{"compound": "Y6MoO12", "space_group": "R-3", "system": "vanadium-for-Mo substitution", "method": "the study of a defect (r2SCAN, against HSE06's band edges)", "defect formation energy (DFE) with EF at the center of the band gap, under defect-favoring growth conditions [eV]": 1.73, "E_form (lowest-energy defect site, midgap EF, growth conditions favouring the defect) [eV]": 1.73}
{"compound": "Ag2CdSiSe4", "space_group": "I-42m", "method": "DD-r2SCANH with spin-orbit coupling", "smallest vertical gap relative to the band gap Eg, both from DD-r2SCANH [eV]": 0.00}